Simulation summary

A neutral Zn(i) center in tetragonal Zn4Pt3La2Mg (P-4m2, tetragonal) (30-atom cell) was studied in SOGGA, where its density of states N(E) averaged over approximately EF ± 0.4 eV equals 0.515 states/eV per atom.
Within DFT-PBEsol, a neutral Vac(Mg) center (site 1 of 2) in tetragonal In5AgMg4 (P4/mmm, tetragonal) (40-atom cell) is found to have a density of states N(E) averaged over approximately EF ± 0.4 eV of 0.393 states/eV per atom.
Ta3Nb4CN6 (I4mm) was studied in DFT-r2SCAN, where its density of states N(E) averaged over approximately EF ± 0.4 eV equals 0.404 states/eV per atom.
In substituting for Bi in YAuBi2 (P4/mmm) (1 in 16) was studied in HISS, where its density of states N(E) averaged over approximately EF ± 0.4 eV equals 0.370 states/eV per atom.